Calculated properties

1. gas-phase dissociative electron attachment e⁻ + SiCl4(PMe3) → SiCl3(PMe3) + Cl⁻: r²SCAN-D4//ωB97X-D3(BJ) (remark: not checked against measurements) thermodynamic threshold energy at 0 K 0.46 eV
2. CoI/Co(0001): RPBE//rev-vdW-DF2 (remark: the same calculation in rev-vdW-DF2 missed its lab check) formation energy (reference species: Co(s), HI(g), H2(g)) -0.47 eV
3. amorphous SiO2 (4.1 OH/nm²), etch step (*O)SiF3 + HF(g) → *OH + SiF4(g) (HF breaking the last Si-O back bond, with a neighbouring group of the surface as the proton's relay; once the site has reacted with 2 HF), reactant-state bonds at one Si centre: r(Si–F) = 1.56/1.57/1.57 Å, r(Si–O) = 1.60 Å, cell area = 1.45 nm²: HSE06-D3(BJ)//r²SCAN+rVV10 (remark: not checked against measurements; one patch of a glass that a learned potential made; one site of one small amorphous model; the surface is metastable, as it has a lower form) energy of adsorption before the reaction step (negative if bound) -0.58 eV, ΔE_rxn (separated reactants → separated products) -0.16 eV, reaction energy to the adsorbed products, referenced to the separated reactants, excluding desorption -0.44 eV, E_des of the gaseous product 0.28 eV
4. aqueous conversion of [RuO2F2(OH)]⁻ (trigonal bipyramidal, triplet) to [RuO2F2(OH)(H2O)]⁻ (octahedral, triplet), balanced with H2O(l): ωB97M-V/SMD//B3LYP-D4 with 12 explicit outer waters and a learned potential's vibrations (remark: not checked against measurements; unsure by about 10 kJ/mol) standard Gibbs free energy change at 25 °C 46.0 kJ mol⁻¹
5. one Ag atom on free-standing graphene with a single C vacancy, at 2% biaxial tension, where it lands, in a periodic sheet of 71 atoms: r²SCAN+rVV10 work function of the face carrying the atom 4.03 eV
6. organosilicate glass (SiCOH) with two methyl groups to three Si (modelled as Si27C18O45H54), reaction Si-CH3 + NH3 → Si-NH2 + CH4 of one molecule with one Si-CH3 bond, at one 1.83 Å bond picked for a low product, with the attacked Si bonded to 3 O and 1 C, and the leaving C to 3 H and 1 Si at angles of 110°, 111° and 113° to the bond: transition-state theory on r²SCAN+rVV10 (remark: not checked against measurements; the glass is a bond-switching model; no tunnelling or back reaction) log10 prefactor (s⁻¹, incl. ZPE term, 25 °C) 13.3, log10(k/s⁻¹) at 400 °C, with the molecule already next to the bond -4.1, log10 of the number of reactions per bond per second at 400 °C when equilibrated with the gas at 1 bar -9.1, log10 prefactor (s⁻¹, incl. ZPE term, 400 °C) 12.1, log10(k/s⁻¹) at 900 °C, with the molecule already next to the bond 2.4, log10 of the number of reactions per bond per second at 900 °C when equilibrated with the gas at 1 bar -2.9
7. bare (110)-oriented tungsten surface, ordered monolayer of the carboxylic acid C12H24O3 (R-COOH → RCOO* + ½ H2, R = 11-hydroxyundecyl), 4.04 molecules/nm², 2 per cell: rev-vdW-DF2 (remark: not checked against measurements) energy of reaction per attached molecule starting from the unfunctionalised substrate and the gas (negative if downhill) -3.06 eV, ΔE_rxn per unit area (vs uncoated surface + gas, negative if exothermic) -12.4 eV/nm², surface work function prior to functionalisation 5.07 eV
8. low-density amorphous structure of InGaZnO4 at 5.53 grams per cubic centimetre, O atom (neighbours Ga at 1.82 Å (which has 4 O), In at 2.14 Å (4 O), In at 2.19 Å (6 O); 2.94 Å from the defect) at an O vacancy holding two H (charge 0; as two H on metals; the missing O was bonded to 2 In and 2 Zn; nearest metals In at 2.0 Å, Zn at 2.2 Å, In at 2.3 Å, Zn at 2.5 Å and Zn at 3.5 Å): LAK ΔSCF on r²SCAN geometries (remark: not checked against measurements; a learned potential made the glass) ΔE_B(O 1s) with respect to the pristine-film O average -0.33 eV
9. wurtzite GaN with Sc on 8.33% of the cation sites, (0001) film at 0% biaxial strain, one quasi-random Ga44Sc4N48 cell, single domain: DFT (LDA) (remark: not checked against measurements) elastic modulus C11 340 GPa, elastic modulus C12 141 GPa, elastic modulus C13 112 GPa, elastic modulus C33 357 GPa, elastic modulus C44 89 GPa
10. electron-impact fragmentation of NbFCl2 gas into the cation NbFCl⁺ and the atomic anion Cl⁻: r²SCAN-D4//ωB97X-D3(BJ) (remark: not checked against measurements) thermodynamic threshold energy at 0 K 9.06 eV
11. tetragonal (P42/nmc) HfO2 with Ti on 18.8% of the cation sites, stress-free, one quasi-random Hf26Ti6O64 cell: r²SCAN+rVV10 (remark: the tetragonal cell is distorted, and is tetragonal only on average; the cell is held, and may deform if free) Born effective charge Z* of Ti (average) 5.26 e, Born effective charge Z* of Hf (average) 5.29 e, Born effective charge Z* of O (average) -2.64 e
12. 6-cation-layer free-standing (10-10) slab of hexagonal wurtzite AlN (P63mc), in-plane cell optimized, areas taken as A_0 (as cut), no surface passivation: one-shot HSE06 on r²SCAN+rVV10 orbitals and geometries (remark: this method missed its lab check; the k-mesh can miss a band edge) average bulk-referenced IP of the two surfaces 6.84 eV
13. amorphous ternary oxide containing indium and zinc in a mole ratio of 2 to 1, O atom (bonded to 4 In; 2.68 Å from the defect) at an O vacancy holding one H (charge +1; as H on metal; the missing O was bonded to 3 In; nearest metals In at 2.0 Å, In at 2.1 Å, In at 2.8 Å, In at 3.3 Å and In at 3.7 Å): HSE06 on r²SCAN geometries (remark: such values missed their lab check; a learned potential made the glass) C_Q (e²qQ/h) of ¹⁷O 1.92 MHz
14. Ge(100)-2×1 saturated with one OH and one H per dimer (OH groups aligned on one side of the row), band of the N-C stretch of CH3 bonded to N (mixed with the skeletal bend at Hf bonded to three N and O; N-C stretch of CH2 bonded to C and N; the higher in wavenumber of 2 such; 3 modes per cell) at the reacting site after the step O-H* + Hf(NEtMe)4 → O-Hf(NEtMe)3* + HNEtMe, simulation cell of 1.3 nm²: rev-vdW-DF2 (remark: not checked against measurements; the product may have lower forms) infrared intensity I_⊥ (per cell, field perpendicular to the surface plane) 33 km/mol
15. gaseous GeH2I2, name: diiodogermane: ωB97M-V//ωB97X-D3(BJ) (remark: not checked against measurements) adiabatic ionization energy (AIE) including structural rearrangement of the cation 9.17 eV, AEA 1.59 eV
16. gaseous niobium pentachloride (NbCl5), Cl atom (bonded to Nb; Cl-Nb 2.32 Å; one of 2 alike), free molecule: r²SCAN ΔSCF on r²SCAN+rVV10 geometries (remark: its lab check passed, but lacked some of these elements) Cl 2p3/2 binding energy (referenced to the vacuum level, calibrated to one measured line) 205.43 eV, Cl 2p3/2 binding energy minus that of Cl bonded to H in gaseous HCl -1.96 eV, Cl 2p3/2 initial-state shift vs. H-bound Cl in HCl(g) 0.01 eV, final-state term of ΔBE(Cl 2p3/2) vs. gas-phase HCl (reference Cl bonded to H) -1.97 eV
17. filled skutterudite LaOs4P12, structure optimized with r2SCAN: DFT (r2SCAN) ⟨v_F⟩ 2.62 ×10⁵ m/s
18. non-crystalline WO3 bearing 4.1 surface OH per nm² to mimic the native oxide of W metal in comparison with non-crystalline HfO2 bearing 6.7 surface OH per nm², initial uptake of tetrakis(dimethylamido)hafnium after the inhibitor acetylacetone (enol) (100 Pa; a full layer wherever it stays), partial pressure of the precursor: 10 Pa: transition-state theory on rev-vdW-DF2//r²SCAN+rVV10 (no better than guessing on published processes) (remark: this method missed its lab check on sticking probabilities; first steps on ideal surfaces, not a film's selectivity; one patch of a glass that a learned potential made; the limits are for a further step that takes 1 s or no time; this approach missed its lab check on selectivity; uptake on HfO2 may be too low; uptake on oxidised W is rough) log₁₀ of uptake rate on oxidized W over HfO2 (lower limit, 150 °C) 17.6, log₁₀ of uptake rate on oxidized W over HfO2 (lower limit, 250 °C) 16.2, upper estimate of the log10 relative uptake rate, surface-oxidized W versus HfO2, at 150 °C 23.8, upper estimate of the log10 relative uptake rate, surface-oxidized W versus HfO2, at 250 °C 24.0
19. N(CH3)2* + N2H4* → HN(CH3)2* + NH2NH* on Mo(110): harmonic transition-state theory on r²SCAN+rVV10//rev-vdW-DF2 (remark: the same calculation in rev-vdW-DF2 missed its lab check on barriers) log10 of the forward rate constant in s⁻¹ at 200 °C, per site at unit coverages 7.0, log10 of the forward rate constant in s⁻¹ at 300 °C, per site at unit coverages 8.0, log10 of the forward rate constant in s⁻¹ at 400 °C, per site at unit coverages 8.7, log10 of the reverse rate constant in s⁻¹ at 300 °C, per site at unit coverages 3.9
20. otherwise H-terminated Si(110), band of the wag of SbH2 bonded to Si (mixed with the motion of the slab's own bonds; one mode per cell) at the reacting site after the step SbH3(g) → SbH2* + H* (at two bonded surface atoms (bare Si and bare Si)), simulation cell of 1.3 nm²: DFT (PBEsol) (remark: not checked against measurements; the product may have lower forms; rough, from few k-points) I_IR per cell (in-plane, x + y) 4.5 km/mol
21. gas-phase DEA channel GeH(CH=CH2) + e⁻ → GeH⁻ + C2H3: PBE0-D3(BJ)//ωB97X-D3(BJ) (remark: not checked against measurements) thermodynamic threshold energy at 0 K 1.88 eV
22. GaN [F-43m], Mn on Ga's site at the intrinsic stacking fault on (111), charge -1: DFT (r2SCAN) Q_Bader(Mn), site nearest the fault plane 1.31 e, d_min(Mn–X) at the site nearest the fault plane, X = any neighboring atom 2.057 Å, Bader charge on Mn in the bulk-like region far from the fault 1.30 e, Mn nearest-neighbour distance far from the fault plane 2.055 Å
23. gas-phase dissociative electron attachment e⁻ + Zr(NH2)2(NMe2) → Zr(NH2)(NMe2) + NH2⁻: PBE0-D3(BJ)//ωB97X-D3(BJ) (remark: not checked against measurements; a ground state's spin is unsure) thermodynamic threshold energy at 0 K 3.90 eV
24. a-In–Ga–Zn–O with cation ratio In:Ga:Zn = 2:2:1, In atom (bonded to 5 O; to 6 O without the defect; 3.06 Å from the defect) at interstitial H (charge +1; as a hydroxyl; nearest metals Ga at 2.4 Å, Ga at 2.4 Å, In at 2.9 Å, In at 3.1 Å and Ga at 3.1 Å): LAK on r²SCAN geometries (remark: such values missed their lab check, which had only other elements; a learned potential made the glass) quadrupole coupling constant C_Q of ¹¹⁵In 162 MHz